We ran r²SCAN+U on CoPd2F9 [C2] and found that its number of 3d electrons per cobalt atom in filled states is 7.0, its VBM-referenced center of mass of the occupied Co 3d partial DOS is -3.06 eV, its number of 4d electrons per palladium atom in filled states is 7.7, its VBM-referenced center of mass of the occupied Pd 4d partial DOS is -3.98 eV, its number of 2p electrons per fluorine atom in filled states is 5.6 and its VBM-referenced center of mass of the occupied F 2p partial DOS is -4.33 eV.